First-principles data

Within r²SCAN, B2PN [P-4m2, No. 115] is found to have a crystal density of 3.175 g/cc, an average distance from each atom to its closest neighbor of 1.738 angstrom, a lattice constant a of 2.902 angstrom, a cell length c of 4.136 angstrom and a mean distance d_avg of the 4 nearest atoms from the N site of 1.688 angstrom.